Calculated properties

Within HSE06, the (11-20) surface of ScCu4P2 in R-3m (9.8 Å film) (remark: doubtful: it includes the strain energy of another functional's geometry) is found to have a surface energy of 1.19 J/m².
Within vdW-DF3-opt1, a (11-20)-oriented CsSnBi surface in No. 186 (9.2 Å slab) (remark: doubtful: it includes the strain energy of another functional's geometry) is found to have a surface energy of 0.43 J/m².
The (100) surface of ZnSeF in C2 (17.0 Å film) was studied in r²SCAN, where its surface energy equals 0.38 J/m².
Within SevenNet-l3i5 (machine-learned potential), the (100) surface of UAsS in P4/nmm (3.8 Å film) is found to have a surface energy of 0.83 J/m².
a (010)-oriented Hf6CN5 surface in No. 65 (6.8 Å slab) was studied in HSE06 (remark: doubtful: it includes the strain energy of another functional's geometry), where its surface energy equals 1.43 J/m².
Within HSE06, a (11-20)-oriented ScVO3 surface in No. 148 (7.7 Å slab) (remark: doubtful: it includes the strain energy of another functional's geometry) is found to have a surface energy of 1.66 J/m².
Within PET-MAD-S 1.6 (machine-learned potential), a (10-11)-oriented hexagonal Ta2N surface in No. 162 (6.7 Å slab) is found to have a surface energy of 3.15 J/m².
a (010)-oriented TlInTiF6 surface in No. 8 (12.1 Å slab) was studied in PBEsol, where its surface energy equals 0.10 J/m².
Within PBEsol, a (110)-oriented Fe2NiGa surface in No. 216 (8.0 Å slab) is found to have a surface energy of 2.19 J/m².
a (110)-oriented PbBiO2Cl surface in No. 63 (5.1 Å slab) was studied in LAK (remark: doubtful: it includes the strain energy of another functional's geometry), where its surface energy equals 0.49 J/m².
The (101) surface of IrRh2Al3 in P4/mmm (11.3 Å film) was studied in PET-MAD-S 1.6 (machine-learned potential), where its surface energy equals 2.59 J/m².
Within PET-MAD-S 1.6 (machine-learned potential), a (010)-oriented InAl3P3As surface in No. 8 (9.9 Å slab) is found to have a surface energy of 0.87 J/m².
Within r²SCAN, a (11-20)-oriented CsZnInCl6 surface in No. 149 (6.5 Å slab) is found to have a surface energy of 0.09 J/m².
a (100)-oriented SnSe3 surface in No. 11 (5.6 Å slab) was studied in MS1, where its surface energy equals 0.08 J/m².
a (100)-oriented ZrPd2Au surface in No. 139 (4.0 Å slab) was studied in r²SCAN, where its surface energy equals 1.91 J/m².
The (11-20) surface of NbIrCo in P63/mmc (8.4 Å film) was studied in r²SCAN, where its surface energy equals 2.52 J/m².
Within EAM (force field), a (101)-oriented Pt4NiAg surface in No. 123 (8.0 Å slab) is found to have a surface energy of 2.37 J/m².
a (11-20)-oriented IrNi2Sb6 surface in No. 162 (9.9 Å slab) was studied in r²SCAN, where its surface energy equals 1.08 J/m².
a (100)-oriented MgAg3ZnGa surface in No. 11 (7.4 Å slab) was studied in r²SCAN, where its surface energy equals 0.96 J/m².
a (100)-oriented In5GaAs2Sb4 surface in No. 5 (20.1 Å slab) was studied in PET-MAD-S 1.6+D3(BJ) (machine-learned potential), where its surface energy equals 0.57 J/m².
a (110)-oriented Ba5Sr4Mg surface in No. 123 (9.2 Å slab) was studied in LDA (remark: doubtful: it includes the strain energy of another functional's geometry), where its surface energy equals 0.55 J/m².
Within MACE-MPA-0 (machine-learned potential), the (100) surface of Rb2VCl3F in Immm (10.5 Å film) (remark: not the ground state) is found to have a surface energy of 0.22 J/m².
a (001)-oriented CoGaGe surface in No. 129 (10.9 Å slab) was studied in r²SCAN, where its surface energy equals 1.46 J/m².
Within PBEsol, a (11-20)-oriented Co3Cu surface in No. 166 (7.4 Å slab) is found to have a surface energy of 2.64 J/m².